Calculated properties

formula; space group; case; functional; result
S2 Sc4 Te1(131); Cmcm; -; r2SCAN; surface energy 0.84 J/m2
CuRhTe4; P21/c; -; r2SCAN; net moment 0.00 μB/atom
As16 Mg8 Sn7 Ti1; I-4; -; HSEsol; energy of formation -0.39 eV/atom
Ba2CuIrO6; I4/m; (101) surface; r2SCAN; surface energy 0.74 J/m2
Al3 B1 N4; Cm; -; r2SCAN+rVV10; "density 3.32 g/cm³; energy above competing phases 251 meV/atom; cohesive energy 5.95 eV/atom"
Te1 Ti2 Zr1; Cmcm; -; r2SCAN; energy of formation -0.52 eV/atom
MnGe2Se4; C2/m; -; r2SCAN+U+rVV10; volume 25.4 Å³/atom
In1 Sb1 Se3; Cmc21; scheme: MBD-FI, parts: layers; HSE06+TS; exfoliation energy in HSE06+TS 16.9 meV/Å²